crystal & case & theory & remark & result \\
\hline
surface reaction Co(CO)2(NO)_ads → Co(CO)2_ads + NO_ads at the Al/Co-terminated (110) surface of CoAl & - & optB88-vdW//rev-vdW-DF2 & the same calculation in rev-vdW-DF2 missed its lab check & E_TS − E_IS, with the adsorbed reactant as initial state 0.89 eV \\
reaction Pt(CH3)2(cod)* → Pt(CH2)(CH3)(cod)* + H* on Si-terminated PtSi(011) (axes b < a < c) & cod: 1,5-cyclooctadiene & r2SCAN+rVV10//rev-vdW-DF2 & the same calculation in rev-vdW-DF2 missed its lab check; it probably has a faster way to split & E_TS − E_IS, with the adsorbed reactant as initial state 1.29 eV; energy of the activated complex relative to the reactant in the gas phase -1.20 eV \\